Calculated properties

With DFT-PBE, we obtain for As3Sb5 in Cm a volume per atom of 28.7 Å3/atom.